Calculated properties

[rSCAN] RuNi3SiGe (P-6m2): N(E) within ~0.2 eV of E_F = 0.609 states/eV per atom
[hybrid DFT (HSE06)] SrHOF (P63mc): mean atomic volume = 13.7 Å³/atom
[hybrid DFT (HSE06)] Ca2SnN2 (C2/m), at the lattice parameters of Ca2FeN2: computed bandgap = 0.00 eV
[DFT (PBEsol)] Fe3Ge2 (R-3m), FM configuration: N(E) within ~0.2 eV of E_F = 0.653 states/eV per atom, maximum spin magnetic moment on a single atom = 1.676 μ_B
[DFT (PBEsol)] MgMn2C (R3m): net magnetization = 0.93 μ_B/atom
[DFT (r2SCAN)] B2 IrAl (Pm-3m), +0.75% uniaxial strain along [001] (remark: doubtful: the average over energy may be far from the value at the Fermi level itself, and can even change the other way): N(E) within ~0.2 eV of E_F = 0.283 states/eV per atom
[PET-OMat-S (machine-learned potential)] Co7Ag (Fmm2): ΔH_f = 0.20 eV per atom
[r²SCAN+D3(BJ)] NiSe2 (nickel diselenide) (P63mc): bulk modulus K = 60 GPa
[DFT (r2SCAN)] Fe3Rh (Fm-3m): ΔH_f = -0.14 eV per atom
[hybrid DFT (HSE06)] Ag2CaSiS4 (Pmn21), (001)-plane biaxial strain: +1.5%: computed bandgap = 3.00 eV
[DFT (r2SCAN)] ScAg2O4 (I41/a), (001)-plane biaxial strain: -2%: computed bandgap = 0.00 eV
[vdW-DF2] A15 Nb3Ir, (111)-plane biaxial strain: +2.4%: N(E) within ~0.2 eV of E_F = 0.760 states/eV per atom